Relaxed structures from a DFT study of interstitial H near the interface of GeO2 on Ge(110)

They can include metastable forms and reference structures, such as a clean host or a free molecule. Learned potentials proposed many of the starting structures, and made any amorphous part.

A periodic cell (Ge127H5O71, charge +1), relaxed in r2SCAN:
203
Lattice="11.3532 0 0 0 12.0419 0 -0.2367 0.3268 27.2834" pbc="T T T"
Ge 2.779 2.103 0.696
Ge 8.473 6.111 0.737
Ge 1.333 0.135 0.84
Ge 2.632 6.171 0.755
Ge 2.656 10.075 0.785
Ge 8.401 10.109 0.783
Ge 7.091 0.117 0.899
Ge 8.647 1.957 0.934
Ge 7.239 3.982 0.883
Ge 1.34 4.076 0.897
Ge 1.19 8.133 1.015
Ge 7.064 8.096 1.019
Ge 4.253 2.111 2.705
Ge 4.236 6.1 2.712
Ge 5.589 0.065 2.812
Ge 5.708 4.095 2.819
Ge 9.882 6.096 2.808
Ge 4.163 10.101 2.793
Ge 9.816 10.134 2.819
Ge -0.012 0.04 2.899
Ge 9.996 2.084 2.933
Ge -0.007 4.12 2.936
Ge 5.624 8.113 2.965
Ge 11.228 8.136 3.02
Ge 7.02 0.083 4.822
Ge 2.818 2.094 4.751
Ge 8.464 2.084 4.848
Ge 2.837 6.1 4.786
Ge 8.462 6.099 4.838
Ge 2.811 10.098 4.847
Ge 8.447 10.134 4.848
Ge 1.417 0.062 4.872
Ge 1.421 4.107 4.897
Ge 7.049 4.096 4.867
Ge 1.394 8.096 4.919
Ge 7.05 8.11 4.947
Ge 5.628 0.09 6.833
Ge 4.208 2.092 6.798
Ge 9.9 2.089 6.843
Ge 4.232 6.108 6.831
Ge 4.231 10.107 6.85
Ge 9.895 10.114 6.836
Ge -0.037 0.082 6.855
Ge -0.034 4.101 6.875
Ge 5.635 4.095 6.862
Ge 9.893 6.099 6.856
Ge -0.042 8.103 6.896
Ge 5.649 8.106 6.95
Ge 2.776 2.093 8.808
Ge 8.492 2.094 8.845
Ge 2.803 6.108 8.84
Ge 2.787 10.11 8.837
Ge 7.077 12.127 8.81
Ge 1.375 4.113 8.882
Ge 7.07 4.095 8.856
Ge 8.493 6.1 8.893
Ge 1.372 8.097 8.89
Ge 8.483 10.109 8.85
Ge 1.369 12.119 8.863
Ge 7.071 8.096 8.954
Ge 4.218 2.085 10.792
Ge 9.919 2.123 10.842
Ge 5.627 4.093 10.831
Ge 4.246 10.098 10.803
Ge 9.902 10.095 10.848
Ge 5.635 12.119 10.779
Ge -0.032 4.129 10.9
Ge 4.215 6.093 10.861
Ge -0.022 8.108 10.909
Ge -0.054 12.12 10.871
Ge 9.865 6.115 10.952
Ge 5.644 8.095 10.974
Ge 7.161 12.125 12.68
Ge 2.791 2.064 12.786
Ge 8.464 2.127 12.799
Ge 2.912 10.139 12.829
Ge 8.494 10.072 12.846
Ge 1.421 12.077 12.829
Ge 1.375 4.073 12.913
Ge 6.948 4.093 12.884
Ge 2.809 6.096 12.882
Ge 1.461 8.134 12.881
Ge 8.376 6.105 12.967
Ge 6.986 8.143 13.077
Ge 5.865 0.257 14.684
Ge 9.873 1.934 14.786
Ge 4.194 2.027 14.783
Ge -0.03 8.061 14.82
Ge 9.895 10.029 14.835
Ge 4.36 10.372 14.83
Ge -0.048 11.996 14.78
Ge 11.203 3.998 14.868
Ge 5.45 4.134 14.877
Ge 9.909 6.069 14.897
Ge 4.154 6.233 14.955
Ge 5.518 8.258 15.184
O 7.017 0.365 16.088
O 3.089 1.629 16.133
O 6.76 3.98 16.088
H 9.002 10.025 16.076
O 3.128 10.684 16.067
O 3.017 6.192 16.334
O 0.839 4.075 16.357
O 0.8 8.114 16.403
O 0.767 11.95 16.366
O 9.082 6.321 16.476
Ge 8.474 1.224 16.649
Ge 2.462 12.149 16.734
O 6.141 8.188 16.873
H 6.311 11.474 17.214
Ge 2.047 7.292 17.275
O 5.608 10.945 17.654
O 9.214 12.059 17.743
O 11.15 1.919 17.781
Ge 6.934 3.693 17.793
O 8.057 2.383 17.912
Ge 0.265 3.576 17.926
Ge 9.162 5.796 18.131
O 2.969 8.549 18.053
Ge 6.091 9.374 18.187
O 10.295 4.543 18.509
O 7.578 5.134 18.545
O 2.721 12.254 18.452
O 5.457 3.143 18.566
O 1.339 6.344 18.564
Ge 10.408 0.713 18.813
O 7.725 9.332 18.844
O 1.582 3.597 19.063
O 9.493 7.117 19.245
O 0.114 11.503 19.407
O 3.872 5.254 19.487
Ge 2.119 5.163 19.593
O 5.099 9.084 19.601
Ge 3.382 8.882 19.716
Ge 1.805 11.689 19.819
Ge 4.8 3.867 20
Ge 8.298 8.152 19.971
O 9.872 1.645 20.19
O 6.939 7.138 20.448
O 2.432 10.173 20.396
O 3.171 7.61 20.889
O 3.724 2.996 21.027
O 6.199 4.319 20.982
O 1.915 0.806 21.121
O 1.54 5.399 21.22
O 7.471 0.682 21.284
Ge 6.56 5.895 21.543
O 8.827 8.943 21.45
Ge 8.95 1.537 21.632
O 4.626 0.377 21.67
Ge 3.319 1.518 21.852
Ge 1.992 6.91 21.954
O 8.617 3.192 22.097
O 0.553 7.882 22.148
O 6.291 10.322 22.208
Ge 6.207 12.079 22.305
O 5.261 6.426 22.561
O 8.055 5.676 22.699
Ge 7.739 9.489 22.724
O 9.905 0.946 22.963
O -0.043 10.501 23
H 8.138 6.528 23.205
O 2.857 1.842 23.504
O 2.694 6.493 23.504
Ge 0.214 8.874 23.537
Ge 8.641 4.095 23.553
O 7.251 8.047 23.609
O 8.53 10.641 23.737
Ge 10.065 11.464 23.768
O 6.414 0.726 23.901
Ge 5.67 7.331 23.997
O 10.189 4.508 24.192
O 4.557 3.857 24.33
O 10.114 8.27 24.363
O 4.461 8.459 24.521
O 7.413 3.707 24.701
O 1.526 8.717 24.712
Ge 3.052 3.046 24.755
O 1.771 4.251 24.796
Ge 2.019 7.033 25.01
H 4.013 12.258 24.968
O 0.183 2.149 25.143
O 6.133 6.161 25.191
Ge 0.1 3.904 25.28
Ge 5.898 4.433 25.267
Ge 5.481 12.178 25.287
O 10.48 11.638 25.437
O 0.431 6.327 25.451
O 6.017 10.508 25.568
Ge 10.437 7.414 25.871
Ge 4.78 9.356 26.02
O 3.238 2.279 26.316
Ge 10.853 1.057 26.356
O 9.049 6.515 26.394
O 3.087 6.752 26.356
O 3.394 10.259 26.559
O 5.965 0.996 26.718
O 9.326 1.866 26.731
H 9.038 10.391 26.821
O 5.694 4.086 26.945
O -0.235 4.231 26.972
O 5.453 8.238 27.148
O 10.936 8.521 27.118

A periodic cell (Ge127H5O71, charge -1), relaxed in r2SCAN:
203
Lattice="11.3532 0 0 0 12.0419 0 -0.2367 0.3268 27.2834" pbc="T T T"
Ge 2.758 2.129 0.665
Ge 8.45 6.148 0.728
Ge 1.314 0.156 0.826
Ge 2.601 6.183 0.754
Ge 2.637 10.098 0.796
Ge 8.383 10.142 0.781
Ge 7.058 0.142 0.902
Ge 8.627 1.974 0.947
Ge 7.232 4.004 0.856
Ge 1.297 4.092 0.867
Ge 7.039 8.134 1.026
Ge 1.173 8.154 1.03
Ge 4.232 2.132 2.694
Ge 4.22 6.114 2.71
Ge 5.57 0.082 2.824
Ge 5.703 4.11 2.807
Ge 9.856 6.115 2.817
Ge 4.15 10.112 2.806
Ge 9.805 10.154 2.82
Ge -0.017 0.06 2.898
Ge 9.98 2.097 2.947
Ge -0.026 4.136 2.927
Ge 5.617 8.126 2.985
Ge 11.214 8.149 3.036
Ge 7.007 0.094 4.831
Ge 2.812 2.109 4.759
Ge 2.833 6.109 4.794
Ge 1.411 0.074 4.877
Ge 8.455 2.094 4.867
Ge 1.405 4.12 4.892
Ge 7.034 4.106 4.874
Ge 8.456 6.106 4.864
Ge 1.382 8.103 4.933
Ge 2.804 10.105 4.862
Ge 8.44 10.146 4.856
Ge 7.042 8.118 4.97
Ge 5.621 0.095 6.843
Ge 4.199 2.099 6.819
Ge 4.225 6.112 6.846
Ge 9.891 10.12 6.847
Ge -0.035 0.089 6.868
Ge 9.893 2.095 6.864
Ge -0.037 4.106 6.882
Ge 5.634 4.101 6.884
Ge 9.882 6.101 6.895
Ge -0.047 8.103 6.914
Ge 4.224 10.108 6.87
Ge 5.649 8.109 6.979
Ge 2.78 2.097 8.845
Ge 7.074 12.127 8.816
Ge 8.492 2.096 8.873
Ge 1.371 4.112 8.891
Ge 7.065 4.095 8.891
Ge 2.806 6.105 8.862
Ge 1.365 8.089 8.909
Ge 2.788 10.101 8.864
Ge 8.486 10.11 8.868
Ge 1.371 12.119 8.882
Ge 8.498 6.095 8.956
Ge 7.074 8.094 8.989
Ge 4.221 2.085 10.843
Ge 4.251 10.084 10.833
Ge 5.627 12.115 10.776
Ge 9.916 2.123 10.875
Ge -0.018 4.122 10.916
Ge 5.642 4.091 10.887
Ge 4.221 6.087 10.886
Ge -0.025 8.092 10.93
Ge 9.905 10.088 10.869
Ge -0.05 12.123 10.889
Ge 9.863 6.096 11.041
Ge 5.661 8.078 11.021
Ge 7.15 12.113 12.664
Ge 8.464 2.107 12.843
Ge 2.896 10.131 12.844
Ge 8.471 10.056 12.849
Ge 1.424 12.089 12.85
Ge 2.825 2.067 12.87
Ge 1.389 4.07 12.923
Ge 2.814 6.093 12.902
Ge 1.448 8.124 12.898
Ge 6.954 4.085 12.964
Ge 8.449 6.062 13.145
Ge 7.019 8.088 13.13
Ge 5.886 0.209 14.683
Ge 9.881 1.959 14.831
Ge -0.043 8.071 14.84
Ge 9.87 10.022 14.823
Ge 4.376 10.331 14.819
Ge -0.073 11.981 14.779
Ge 4.228 1.989 14.912
Ge -0.075 3.979 14.916
Ge 5.481 4.133 15.004
Ge 4.134 6.222 14.999
Ge 9.98 6.044 15.181
Ge 5.523 8.234 15.223
O 7.175 12.217 15.955
H 8.988 10.002 16.069
O 3.189 10.564 16.1
O 3.144 1.478 16.232
O 1.131 3.687 16.21
O 6.848 4.166 16.152
O 2.937 6.258 16.32
O 0.897 8.317 16.338
O 0.804 11.742 16.302
Ge 8.455 1.204 16.67
O 9.357 6.425 16.781
Ge 2.464 11.998 16.777
O 6.054 8.204 16.934
H 6.365 11.447 17.171
Ge 1.997 7.376 17.281
O 10.089 4.014 17.467
O 5.608 10.989 17.594
Ge 0.304 3.334 17.734
O 9.268 12.051 17.72
O 0.177 1.61 17.897
O 7.711 2.165 17.922
Ge 7.007 3.753 17.857
O 2.91 8.562 18.156
Ge 6.051 9.433 18.224
Ge 9.498 5.608 18.416
O 1.16 6.37 18.445
O 5.397 3.416 18.489
O 2.698 12.009 18.494
O 7.82 5.008 18.713
Ge 10.449 0.629 18.847
O 7.658 9.432 18.891
O 1.344 3.659 19.089
O 9.491 7.28 19.256
O 3.671 5.35 19.378
Ge 1.928 5.22 19.53
H 10.403 5.156 19.563
O 5.041 9.22 19.639
O 0.052 11.399 19.571
Ge 3.355 8.905 19.808
Ge 4.703 4.055 19.946
Ge 1.757 11.631 19.909
Ge 8.248 8.185 19.972
O 9.82 1.688 20.085
O 6.861 7.175 20.389
O 2.39 10.147 20.561
O 3.596 3.088 20.876
O 3.179 7.606 20.948
O 6.03 4.439 21.01
O 1.912 0.841 21.115
O 1.418 5.471 21.178
O 7.506 0.724 21.324
O 8.706 9.009 21.479
O 4.662 0.559 21.625
Ge 8.989 1.6 21.597
Ge 6.641 5.959 21.583
Ge 3.306 1.639 21.786
Ge 1.953 6.925 21.965
O 8.664 3.235 22.05
O 0.538 7.924 22.178
O 6.213 10.433 22.262
Ge 6.201 12.184 22.321
O 8.045 5.763 22.632
O 5.33 6.562 22.592
Ge 7.671 9.58 22.76
O 10.039 0.988 22.85
O 0.003 10.554 23.001
O 2.849 1.96 23.449
Ge 8.593 4.293 23.417
O 2.641 6.464 23.507
Ge 0.226 8.933 23.556
O 8.512 10.806 23.663
Ge 10.083 11.529 23.706
O 6.352 0.82 23.936
O 7.203 8.335 23.881
Ge 5.741 7.403 24.042
O 10.16 4.559 24.159
O 4.535 3.954 24.341
O 10.121 8.411 24.416
O 7.418 3.783 24.619
O 4.417 8.438 24.578
Ge 3.038 3.129 24.733
O 1.551 8.753 24.721
O 1.725 4.294 24.826
Ge 2.018 7.061 25.01
H 3.954 12.3 24.979
O 0.153 2.182 25.139
Ge 0.034 3.939 25.241
Ge 5.933 4.498 25.227
O 6.104 6.232 25.282
Ge 5.424 12.23 25.297
O 10.464 11.678 25.397
O 0.415 6.398 25.48
O 5.966 10.568 25.598
Ge 10.42 7.483 25.873
Ge 4.74 9.393 26.015
Ge 10.834 1.075 26.334
O 3.21 2.321 26.288
O 9.05 6.567 26.417
O 3.064 6.755 26.373
O 3.353 10.302 26.567
O 5.887 1.022 26.759
O 9.306 1.855 26.761
H 9.019 10.43 26.817
O 5.728 4.076 26.902
O 11.075 4.255 26.952
O 5.375 8.333 27.228
O 10.909 8.563 27.161

A periodic cell (Ge127H5O71, charge -1), relaxed in r2SCAN:
203
Lattice="11.3532 0 0 0 12.0419 0 -0.2367 0.3268 27.2834" pbc="T T T"
Ge 2.785 2.108 0.645
Ge 1.335 0.136 0.808
Ge 8.475 6.129 0.753
Ge 2.679 10.092 0.787
Ge 8.416 10.146 0.795
Ge 7.091 0.148 0.894
Ge 8.668 1.963 0.927
Ge 7.25 3.994 0.89
Ge 1.319 4.063 0.87
Ge 2.603 6.175 0.912
Ge 7.09 8.131 1.056
Ge 1.188 8.164 1.084
Ge 4.244 2.123 2.687
Ge 5.586 0.079 2.809
Ge 5.721 4.092 2.833
Ge 4.255 6.105 2.787
Ge 9.888 6.118 2.821
Ge 4.17 10.107 2.809
Ge 9.817 10.171 2.841
Ge 0.006 0.062 2.889
Ge 10 2.096 2.94
Ge -0.008 4.127 2.926
Ge 5.644 8.128 3
Ge 11.218 8.172 3.067
Ge 2.822 2.108 4.749
Ge 7.012 0.101 4.826
Ge 2.844 6.112 4.831
Ge 8.47 6.109 4.849
Ge 1.422 0.077 4.874
Ge 8.47 2.091 4.858
Ge 1.419 4.119 4.891
Ge 7.055 4.103 4.879
Ge 1.399 8.113 4.942
Ge 2.82 10.113 4.862
Ge 8.446 10.159 4.867
Ge 7.06 8.124 4.978
Ge 5.626 0.107 6.838
Ge 4.204 2.105 6.804
Ge -0.028 0.095 6.864
Ge 9.902 2.098 6.856
Ge -0.031 4.111 6.872
Ge 5.638 4.104 6.867
Ge 4.236 6.118 6.862
Ge 9.893 6.11 6.865
Ge -0.043 8.117 6.902
Ge 4.234 10.121 6.868
Ge 9.894 10.132 6.853
Ge 5.652 8.12 6.972
Ge 2.782 2.101 8.823
Ge 7.069 12.141 8.817
Ge 8.492 2.102 8.86
Ge 1.378 4.119 8.878
Ge 7.068 4.102 8.855
Ge 2.806 6.118 8.861
Ge 8.487 6.112 8.895
Ge 1.377 8.11 8.879
Ge 2.794 10.121 8.858
Ge 8.479 10.128 8.868
Ge 1.373 12.128 8.877
Ge 7.066 8.113 8.976
Ge 4.21 2.094 10.82
Ge 5.624 4.1 10.824
Ge 4.236 10.12 10.842
Ge 5.638 12.131 10.793
Ge 9.913 2.122 10.861
Ge -0.036 4.127 10.883
Ge 4.215 6.105 10.879
Ge 9.871 6.12 10.936
Ge -0.029 8.122 10.87
Ge 9.902 10.111 10.863
Ge -0.048 12.133 10.887
Ge 5.643 8.113 10.999
Ge 7.162 12.119 12.694
Ge 2.786 2.08 12.829
Ge 8.48 2.114 12.837
Ge 6.975 4.08 12.846
Ge 1.446 8.158 12.818
Ge 1.345 4.086 12.902
Ge 2.772 6.106 12.869
Ge 8.517 10.081 12.88
Ge 2.885 10.172 12.867
Ge 1.383 12.113 12.88
Ge 8.401 6.098 12.952
Ge 7.015 8.141 13.081
Ge 5.887 0.225 14.715
Ge 4.225 2.012 14.82
Ge 5.483 4.128 14.816
Ge -0.007 8.074 14.754
Ge 9.823 2.017 14.886
Ge 11.22 4.019 14.891
Ge 9.905 6.114 14.903
Ge 4.161 6.194 14.902
Ge 9.926 10.053 14.878
Ge 4.35 10.354 14.874
Ge -0.083 12.07 14.862
Ge 5.499 8.221 15.14
O 7.132 0.262 16.03
O 6.813 4.029 16.004
O 1.098 8.06 16.142
H 9.021 9.997 16.109
O 3.173 1.571 16.189
O 1.022 3.88 16.217
O 3.166 10.632 16.161
O 3.206 6.082 16.381
O 8.972 6.588 16.37
O 0.803 11.941 16.398
Ge 8.388 1.329 16.744
O 6.053 8.087 16.838
Ge 2.494 12.119 16.801
Ge 1.931 6.948 17.199
H 6.428 11.334 17.199
O 5.666 10.854 17.584
Ge 6.757 3.799 17.744
O 9.295 0.217 17.779
O -0.018 2.09 17.763
O 9.968 4.387 17.781
Ge 0.314 3.868 17.867
O 7.621 2.311 17.987
O 0.926 5.778 17.988
Ge 9.043 5.84 17.957
Ge 6.023 9.26 18.166
O 5.133 3.572 18.311
O 7.466 5.227 18.446
O 2.508 8.088 18.373
O 2.749 12.191 18.514
Ge 10.529 0.962 18.801
O 7.642 9.186 18.833
O 9.444 7.012 19.214
O 3.361 5.371 19.398
O 0.94 3.796 19.515
O 4.903 8.994 19.463
O 0.099 11.666 19.459
Ge 4.467 4.105 19.846
Ge 3.236 8.68 19.823
Ge 1.797 11.632 19.871
Ge 1.644 5.335 19.959
Ge 8.229 8.023 19.988
O 9.836 1.888 20.12
H 0.92 6.66 20.154
O 2.284 10.04 20.36
O 6.843 7.092 20.484
O 3.579 2.846 20.631
O 5.876 4.411 20.863
O 2.018 0.637 21.243
O 3.321 7.68 21.247
O 7.661 0.518 21.262
O 8.809 8.869 21.414
Ge 9.066 1.497 21.608
Ge 6.575 5.81 21.611
O 4.787 0.511 21.652
O 2.023 5.109 21.731
Ge 3.395 1.559 21.764
O 6.315 10.326 22.212
O 8.484 2.949 22.337
Ge 2.282 6.728 22.276
Ge 6.331 12.086 22.284
O 0.749 7.601 22.446
O 8.033 5.565 22.564
O 10.232 0.801 22.704
O 5.331 6.409 22.688
Ge 7.767 9.464 22.707
O 0.113 10.365 22.975
O 2.965 1.952 23.419
Ge 8.588 4.197 23.517
Ge 0.346 8.788 23.64
O 8.637 10.667 23.602
Ge 10.211 11.393 23.64
O 7.278 8.194 23.784
O 6.555 0.724 23.894
O 2.969 6.503 23.867
Ge 5.755 7.383 24.06
O 10.191 4.524 24.162
O 4.603 3.922 24.373
O 10.198 8.315 24.459
O 4.535 8.538 24.581
Ge 3.088 3.108 24.713
O 7.47 3.851 24.822
O 1.753 4.245 24.817
O 1.601 8.761 24.899
H 4.113 12.304 24.903
O 0.149 2.121 25.088
Ge 0.071 3.873 25.229
Ge 2.11 7.096 25.234
Ge 5.93 4.533 25.316
O 10.534 11.604 25.342
Ge 5.576 12.235 25.259
O 6.084 6.268 25.359
O 0.514 6.371 25.612
O 6.1 10.587 25.662
Ge 10.472 7.425 25.939
Ge 4.84 9.439 26.05
Ge 10.859 1.007 26.291
O 3.229 2.283 26.269
O 9.092 6.506 26.449
O 3.151 6.818 26.596
O 3.452 10.356 26.592
O 5.996 1.066 26.714
O 9.327 1.771 26.747
H 9.066 10.429 26.841
O 11.112 4.179 26.944
O 5.687 4.116 26.988
O 10.902 8.52 27.235
O 5.427 8.359 27.264

A periodic cell (Ge127H5O71, charge -1), relaxed in r2SCAN:
203
Lattice="11.3532 0 0 0 12.0419 0 -0.2367 0.3268 27.2834" pbc="T T T"
Ge 2.776 2.074 0.704
Ge 8.474 6.103 0.734
Ge 1.337 0.098 0.845
Ge 2.626 6.14 0.759
Ge 2.668 10.044 0.787
Ge 8.395 10.095 0.795
Ge 7.087 0.103 0.911
Ge 8.658 1.932 0.944
Ge 1.33 4.045 0.897
Ge 7.253 3.963 0.884
Ge 1.193 8.109 1.028
Ge 7.055 8.083 1.031
Ge 4.25 2.105 2.717
Ge 4.234 6.09 2.721
Ge 5.589 0.059 2.83
Ge 5.716 4.086 2.823
Ge 9.878 6.093 2.813
Ge 4.169 10.088 2.803
Ge 9.816 10.125 2.832
Ge 10 2.073 2.949
Ge -0.008 4.113 2.947
Ge -0.005 12.07 2.91
Ge 5.632 8.101 2.989
Ge 11.233 8.128 3.036
Ge 7.021 0.086 4.842
Ge 2.818 2.098 4.767
Ge 2.84 6.101 4.802
Ge 8.466 6.1 4.847
Ge 1.416 0.064 4.889
Ge 8.468 2.087 4.868
Ge 1.415 4.111 4.917
Ge 7.047 4.098 4.878
Ge 1.395 8.1 4.939
Ge 2.816 10.101 4.859
Ge 8.449 10.136 4.866
Ge 7.05 8.11 4.973
Ge 4.203 2.105 6.818
Ge -0.037 0.097 6.877
Ge 5.631 0.105 6.856
Ge 9.897 2.105 6.871
Ge -0.031 4.115 6.908
Ge 5.636 4.106 6.876
Ge 4.227 6.119 6.855
Ge 9.892 6.113 6.863
Ge -0.041 8.118 6.919
Ge 4.23 10.123 6.868
Ge 9.89 10.129 6.86
Ge 5.646 8.119 6.974
Ge 7.071 0.115 8.842
Ge 2.775 2.117 8.832
Ge 8.496 2.12 8.883
Ge 1.37 4.135 8.931
Ge 7.065 4.117 8.872
Ge 2.803 6.13 8.87
Ge 8.491 6.126 8.892
Ge 1.375 8.123 8.915
Ge 2.786 10.14 8.857
Ge 8.479 10.133 8.88
Ge 1.362 12.146 8.892
Ge 7.063 8.121 8.981
Ge 4.193 2.127 10.831
Ge 5.616 4.127 10.844
Ge 4.236 10.146 10.83
Ge 5.631 12.166 10.817
Ge 9.918 2.164 10.889
Ge 4.206 6.129 10.9
Ge 9.875 6.144 10.931
Ge -0.014 8.14 10.939
Ge 9.904 10.126 10.876
Ge -0.058 12.155 10.906
Ge -0.016 4.161 10.975
Ge 5.631 8.141 11.003
Ge 7.176 12.172 12.709
Ge 2.733 2.134 12.813
Ge 8.484 2.178 12.867
Ge 6.953 4.135 12.88
Ge 2.79 6.102 12.922
Ge 8.367 6.157 12.9
Ge 1.474 8.169 12.916
Ge 8.509 10.119 12.882
Ge 2.908 10.188 12.861
Ge 1.401 12.127 12.877
Ge 1.284 4.134 13.08
Ge 6.988 8.191 13.094
Ge 5.88 0.287 14.712
Ge 4.189 2.049 14.764
Ge -0.039 8.132 14.838
Ge -0.07 12.132 14.844
Ge 9.853 2.077 14.903
Ge 5.449 4.141 14.865
Ge 9.795 6.226 14.872
Ge 9.92 10.126 14.876
Ge 4.367 10.405 14.862
Ge 4.158 6.253 14.985
Ge 11.115 4.175 15.155
Ge 5.512 8.275 15.208
O 6.745 3.775 16.041
O 3.089 10.732 16.043
O 7.051 0.346 16.092
O 3.141 1.66 16.149
H 9 10.077 16.095
O 8.706 6.722 16.229
O 3.05 6.242 16.377
O 0.764 8.069 16.432
O 0.775 12.052 16.413
O 0.861 4.15 16.519
Ge 8.455 1.268 16.724
Ge 2.479 12.206 16.763
O 6.062 8.157 16.909
H 6.338 11.437 17.214
O 9.861 4.553 17.349
Ge 2.025 7.284 17.328
O 5.612 10.909 17.615
O 11.089 2.06 17.817
Ge 6.842 3.653 17.784
Ge 8.875 5.899 17.785
O 9.253 12.093 17.757
O 7.912 2.316 18.034
Ge 0.094 3.767 18.15
O 2.898 8.585 18.101
Ge 6.068 9.351 18.218
O 7.341 5.224 18.358
O 2.796 12.241 18.468
O 5.353 3.157 18.559
O 1.368 6.343 18.637
Ge 10.451 0.789 18.811
O 1.808 3.563 18.866
O 7.699 9.275 18.855
O 9.385 7.013 19.071
O 0.166 11.569 19.386
H 10.915 4.294 19.49
Ge 2.201 5.078 19.557
O 3.944 5.342 19.579
O 5.065 9.102 19.623
Ge 3.35 8.888 19.763
Ge 1.844 11.731 19.835
Ge 4.846 3.923 20.04
Ge 8.269 8.046 19.951
O 9.889 1.652 20.216
O 2.43 10.207 20.435
O 6.918 7.08 20.483
O 6.29 4.285 20.955
O 3.178 7.663 20.985
O 1.97 0.853 21.129
O 3.782 3.055 21.102
O 1.59 5.324 21.189
O 7.537 0.634 21.317
O 8.83 8.863 21.414
Ge 6.724 5.817 21.641
O 4.676 0.403 21.687
Ge 9.005 1.508 21.676
Ge 3.377 1.555 21.867
Ge 2.005 6.824 21.947
O 8.644 3.118 22.174
O 0.546 7.772 22.174
O 6.313 10.3 22.168
Ge 6.253 12.049 22.311
O 5.356 6.356 22.608
O 8.119 5.67 22.702
Ge 7.753 9.437 22.692
O 10.04 0.89 22.937
O 0.038 10.446 22.996
O 2.896 1.836 23.53
Ge 8.634 4.202 23.513
O 2.689 6.393 23.509
Ge 0.256 8.815 23.532
O 8.572 10.641 23.634
Ge 10.124 11.406 23.733
O 7.232 8.186 23.775
O 6.44 0.669 23.927
Ge 5.75 7.299 24.012
O 10.216 4.473 24.205
O 4.584 3.851 24.375
O 10.152 8.305 24.403
O 4.46 8.372 24.548
O 7.464 3.731 24.734
O 1.578 8.667 24.701
Ge 3.084 3.038 24.782
O 1.777 4.213 24.864
Ge 2.051 6.981 25.007
H 4.019 12.229 24.976
O 0.207 2.093 25.169
Ge 0.088 3.85 25.281
Ge 5.951 4.44 25.278
O 6.111 6.176 25.295
Ge 5.487 12.137 25.295
O 10.492 11.574 25.426
O 0.456 6.319 25.503
O 6.006 10.471 25.613
Ge 10.455 7.405 25.876
Ge 4.763 9.305 26.01
Ge 10.859 0.988 26.348
O 3.255 2.249 26.343
O 9.077 6.502 26.422
O 3.097 6.708 26.379
O 3.377 10.223 26.551
O 5.955 0.961 26.736
O 9.335 1.785 26.762
H 9.038 10.385 26.837
O 5.72 4.048 26.956
O 11.111 4.179 26.984
O 5.389 8.256 27.236
O 10.934 8.505 27.15
